DFT results

formula & space group & method & pressure dependence of the mean index of refraction d⟨n⟩/dP [10⁻³ per GPa] & max. stress optical coefficient (SOC) [per TPa] & max. AOFM for longitudinal acoustic waves [10⁻¹⁵ s³/kg] \\
\hline
NaTlO2 & R-3m & r²SCAN & -4.20 & 9.26 & 8.70 \\